DFT results

Mn2SiO4 (space group No. 62), Mn_Si + Si_Mn antisite pair, charge: 0 by r2SCAN+U -> formation energy of a close antisite pair 3.11 eV
NiPd4 (space group No. 139), Ni_Pd + Pd_Ni antisite pair, charge: 0 by r2SCAN -> formation energy of a close antisite pair 0.26 eV
BaAgSb (space group P63/mmc), Ag and Sb on each other's sites, charge: 0 by r2SCAN+rVV10 -> formation energy of a close antisite pair 2.42 eV
Nb5Ru4Si4 (space group No. 87), Nb_Ru + Ru_Nb antisite pair, charge: 0 by r2SCAN -> formation energy of a close antisite pair 0.74 eV
dreyerite (BiVO4), Bi/V site exchange, charge: 0 by r2SCAN -> formation energy of a close antisite pair 4.05 eV
Rb2CuVS4 (space group No. 70), Cu/V site exchange, charge: 0 by r2SCAN+rVV10 -> formation energy of a close antisite pair 2.35 eV
AgBiCr4O14 (space group No. 79), Ag_Bi + Bi_Ag antisite pair, charge: 0 by r2SCAN -> formation energy of a close antisite pair 0.25 eV
ilmenite-type CuVO3 (space group No. 148), Cu/V site exchange, charge: 0 by r2SCAN -> formation energy of a close antisite pair 1.80 eV
RbSbS2 (space group No. 2), Rb_Sb + Sb_Rb antisite pair, charge: 0 by r2SCAN+rVV10 -> formation energy of a close antisite pair 0.90 eV
rhombohedral AlBiO3, interchange of one Al atom and one Bi atom, charge: 0 by r2SCAN -> formation energy of a close antisite pair 4.55 eV
Ti3Si (space group P42/n), Si and Ti on each other's sites, charge: 0 by r2SCAN -> formation energy of a close antisite pair 2.82 eV
BaPdSi (space group P213), Pd and Si on each other's sites, charge: 0 by r2SCAN -> formation energy of a close antisite pair 1.53 eV
spinel CoFe2O4 (space group Fd-3m), Co and Fe on each other's sites, charge: 0 by r2SCAN+U -> formation energy of a close antisite pair 0.20 eV
MAB phase Mn2AlB2, Al_Mn + Mn_Al antisite pair, charge: 0 by r2SCAN -> formation energy of a close antisite pair 1.81 eV
La4As3 (space group No. 220), As_La + La_As antisite pair, charge: 0 by r2SCAN+rVV10 -> formation energy of a close antisite pair 5.18 eV
La2Cu2Al (space group No. 15), Al_Cu + Cu_Al antisite pair, charge: 0 by r2SCAN -> formation energy of a close antisite pair 0.63 eV